First-principles data

Within r²SCAN+D3(BJ)+SOC, the (111) surface plane of L12 MgPt₃ (11.3 Å slab) (remark: doubtful: it includes the strain energy of another functional's geometry) is found to have a specific surface energy of 2.10 J m-2.
Within EAM (force field), the (0001) surface plane of Ta₃Mo₄ (space group R-3m) (19.5 Å slab) is found to have a specific surface energy of 2.68 J m-2.
Within DFT (r2SCAN), the (110) surface plane of AuCu₂ (space group I4/mmm) (6.5 Å slab) is found to have a specific surface energy of 1.21 J m-2.
The (11-20) surface of NiAgCu2 (space group R3m) (3.9 Å film) was studied in DFT-PBEsol, where its specific surface energy equals 1.70 J m-2.
The (10-10) surface plane of NiAs-type NiPo (3.6 Å slab) was studied in PET-MAD-S 1.6 (machine-learned potential), where its specific surface energy equals 0.61 J m-2.
The (11-20) surface plane of Fe₃Co₂Ni (space group P3m1) (3.7 Å slab) was studied in DFT (r2SCAN) (remark: not the ground state), where its specific surface energy equals 2.39 J m-2.
The (0001) surface plane of Ca₄Au₂Ge (space group R-3m) (16.5 Å slab) was studied in DFT (r2SCAN), where its specific surface energy equals 0.53 J m-2.
Within PET-OMat-S (machine-learned potential), the (101) surface of Ti5Co3Al2 (space group P4/mmm) (11.3 Å film) is found to have a specific surface energy of 1.99 J m-2.
Within HISS, the (010) surface plane of InAl₃As₃Sb (space group Cm) (4.2 Å slab) (remark: doubtful: it includes the strain energy of another functional's geometry) is found to have a specific surface energy of 0.59 J m-2.
The (101) surface of Hf3Zn2 (space group P4/mmm) (12.7 Å film) was studied in optPBE-vdW (remark: doubtful: it includes the strain energy of another functional's geometry), where its specific surface energy equals 1.88 J m-2.
Within SevenNet-0 (machine-learned potential), the (10-10) surface of beta-Nb2C (space group P-31m) (20.2 Å film) is found to have a specific surface energy of 2.39 J m-2.
The (11-20) surface of Co4NiCu (space group P3m1) (4.9 Å film) was studied in EAM (force field), where its specific surface energy equals 2.13 J m-2.
Within PET-OMat-S (machine-learned potential), the (11-20) surface of Co2NiAl (space group R3m) (5.1 Å film) is found to have a specific surface energy of 1.91 J m-2.
Within AM05, the (11-20) surface plane of Ni₃AuInBi (space group P3m1) (6.6 Å slab) (remark: doubtful: it includes the strain energy of another functional's geometry) is found to have a specific surface energy of 1.14 J m-2.
Within PET-MAD-S 1.6+D3(BJ) (machine-learned potential), the (010) surface plane of InGa₂P₂Sb (space group Imm2) (6.2 Å slab) is found to have a specific surface energy of 0.83 J m-2.
Within SevenNet-l3i5 (machine-learned potential), the (001) surface of PdAg2 (space group Pnma) (13.6 Å film) is found to have a specific surface energy of 0.97 J m-2.
Within PET-OMat-S+D3(BJ) (machine-learned potential), the (100) surface plane of Ga₅As₄Sb (space group I-4) (18.2 Å slab) is found to have a specific surface energy of 0.98 J m-2.
The (110) surface plane of NbIr₄Al₅ (space group P4/mmm) (6.3 Å slab) was studied in DFT-PBEsol, where its specific surface energy equals 2.23 J m-2.
Within DFT (r2SCAN), the (101) surface plane of Sc₃Ru₂Al (space group P4/mmm) (12.3 Å slab) is found to have a specific surface energy of 2.09 J m-2.
The (110) surface plane of WTiO₄ (space group I4₁md) (4.7 Å slab) was studied in HSE12 (remark: doubtful: it includes the strain energy of another functional's geometry), where its specific surface energy equals 1.04 J m-2.
The (100) surface plane of HfCo₄As₂ (space group P4₂/mnm) (3.5 Å slab) was studied in PET-OMat-S (machine-learned potential), where its specific surface energy equals 1.75 J m-2.
The (010) surface of MgHf2O5 (space group Cmcm) (10.3 Å film) was studied in DFT (r2SCAN), where its specific surface energy equals 1.94 J m-2.
Within hybrid DFT (HSE06), the (10-10) surface of YNb2B6 (space group P6/mmm) (4.7 Å film) (remark: doubtful: it includes the strain energy of another functional's geometry) is found to have a specific surface energy of 4.12 J m-2.
Within hybrid DFT (HSE06), the (100) surface of Ba2PbF6 (space group Immm) (6.4 Å film) is found to have a specific surface energy of 0.40 J m-2.